{"formula": "GeBiSbSe4", "case": "2D form, 180°-twisted bilayer, Se-on-Se stacking", "xc": "DFT-LDA", "remark": "doubtful", "electron work function [eV]": 4.9}